Formula	Space group	Functional	Remark	Average electron effective mass [m_e]
Li4BaSb2	R-3m	PBEsol	-	0.37
Mg2ZnC3N6	C2/m	r2SCAN	-	0.95
ordered CdS0.6Te0.4	Imm2	BEEF-vdW	doubtful: the gap is so narrow that the bands may be inverted	0.07
Sr2AlAsO6	Fm-3m	HSE06	-	0.31
Na2Mg2SbBi	P4mm	HSE06	-	0.10
YGa4AlAs6	P3m1	LDA	-	0.08
RbInO2	R-3m	BEEF-vdW	-	0.29
Mg3CdO4	P-43m	vdW-DF3-opt1	-	0.28
Ba4TeO3	Pm-3m	r2SCAN	-	0.45
CsInBr3	Imm2	SG4	-	1.21
Tl2Ag2SeTe	P-6m2	HISS	-	0.07
Cd3MgSe3Te	P3m1	r2SCAN	-	0.12